Calculated properties

At the r2SCAN+rVV10 level, monoclinic ordered Bi2Se0.5S2.5(0 0 1) surface in C2/m (terminated by a half layer of S over S and Bi, from the bulk band edges) shows a CBM depth below vacuum of 5.24 eV.

According to r2SCAN+U, the (1 1 0) facet of tetragonal Ti2VO6 (titanium vanadium oxide) in P4_2/mnm (terminated by 3 O over Ti4V2O6, from the bulk band edges) has a CBM depth below vacuum of 5.31 eV.

According to HSE06, rhombohedral B6HfO18Sr7(10-11) surface in R-3 (terminated by O over B, from the bulk band edges) has a CBM depth below vacuum of 1.20 eV.

At the HSE06 level, the (0 0 1) facet of tetragonal MgFeAlO4 (magnesium iron aluminum oxide) in P4_122 (terminated by a half layer of Mg over O, from the bulk band edges) shows a CBM depth below vacuum of 3.15 eV.

According to HSE06, rhombohedral MnO8S2Sr(10-11) surface in R-3 (terminated by O over a half layer of Mn and O, from the bulk band edges) has a CBM depth below vacuum of 1.66 eV.

According to HSE06, monoclinic Ag2Ga2STe3(1 1 -1) surface in C2 (terminated by GaTe over Te, from the bulk band edges) has a CBM depth below vacuum of 4.18 eV.

At the HSE06 level, the (1 0 0) facet of cubic CaCu3O4 (calcium copper oxide) in Pm-3n (terminated by a half layer of CaCu2 over CuO4, from the bulk band edges) shows a CBM depth below vacuum of 1.28 eV.

According to r2SCAN+U, huntite-type neodymium iron borate(11-23) surface (terminated by 2 O over B, a half layer of Fe, O, a half layer of O, Fe, a half layer of B, O, a half layer of O and O, from the bulk band edges) (remark: 4f levels left out) has a CBM depth below vacuum of 4.44 eV.

According to HSE06, monoclinic BrNd3S8Si2(1 1 0) surface in C2/c (terminated by a half layer of Br over Nd, from the bulk band edges) (remark: 4f levels left out) has a CBM depth below vacuum of 3.26 eV.

According to HSE06, monoclinic magnesium manganese(III) oxide(1 1 -1) surface in Cm (terminated by a half layer of Mg over 2 O, from the bulk band edges) has a CBM depth below vacuum of 3.29 eV.

At the HSE06 level, the (1 0 -1) facet of monoclinic Cd5ZnO6 (cadmium zinc oxide) in C2/m (terminated by O over Cd5ZnO4, from the bulk band edges) shows a CBM depth below vacuum of 4.42 eV.

According to HSE06, tetragonal magnesium gallium oxide(0 0 1) surface in P4_122 (terminated by a half layer of Ga over MgGaO4, from the bulk band edges) has a CBM depth below vacuum of 2.71 eV.

At the r²SCAN level, the (1 0 -1) facet of monoclinic Ba2ZnO3 (barium zinc oxide) in C2/c (terminated by BaZn over BaO2, from the bulk band edges) shows a CBM depth below vacuum of 0.09 eV.

At the r²SCAN level, the (10-11) facet of rhombohedral Ba7CaIr2O12 (barium calcium iridium oxide) in R32 (terminated by Ba over O, from the bulk band edges) (remark: The ionisation energy lies outside the usual range, so it may be wrong) shows a CBM depth below vacuum of 2.73 eV.

According to HSE06, monoclinic IrSiTe(0 1 0) surface in P2_1/c (terminated by Si over Te, from the bulk band edges) has a CBM depth below vacuum of 4.19 eV.

According to HSE06, the (0 0 1) facet of monoclinic Ba8V7O22 (barium vanadium oxide) in C2/m (terminated by Ba over O, from the bulk band edges) (remark: The ionisation energy lies outside the usual range, so it may be wrong) has a CBM depth below vacuum of 0.68 eV.

According to r²SCAN, monoclinic Al3BN4(0 1 0) surface in Cm (terminated by Al3BN4 over Al3BN4, from the bulk band edges) has a CBM depth below vacuum of 1.17 eV.

According to r²SCAN, the (1 1 1) facet of monoclinic Sr2Zn2As3 (strontium zinc arsenide) in C2/m (terminated by Sr over Zn, from the bulk band edges) has a CBM depth below vacuum of 2.53 eV.

At the HSE06 level, monoclinic C8H12Li2N2O13(1 0 -1) surface in P2_1/m (terminated by LiO2 over H6O2, from the bulk band edges) shows a CBM depth below vacuum of 4.07 eV.

At the HSE06 level, the (110) surface of BeP2 in C2/c (ending in 2 P over BeP, from the bulk band edges) shows a CBM depth below vacuum of 4.47 eV.

According to HSE06, the (1 0 -1) facet of monoclinic BaYAgO3 (barium yttrium silver oxide) in P2_1/m (terminated by O over YO, from the bulk band edges) has a CBM depth below vacuum of 1.22 eV.

At the HSE06 level, the (3 1 -1) facet of monoclinic Ba2Ti3O8 (barium titanium oxide) in C2/m (terminated by O over O and Ti, from the bulk band edges) shows a CBM depth below vacuum of 2.29 eV.

At the r²SCAN level, the (0 0 1) facet of orthorhombic RbLiO (rubidium lithium oxide) in Pnma (terminated by Rb over O, from the bulk band edges) shows a CBM depth below vacuum of -0.97 eV.

At the HSE06 level, tetragonal yttrium thiophosphate(1 0 1) surface in I4_1/acd (terminated by 3 S over Y2S2 and 2 S, from the bulk band edges) shows a CBM depth below vacuum of 3.46 eV.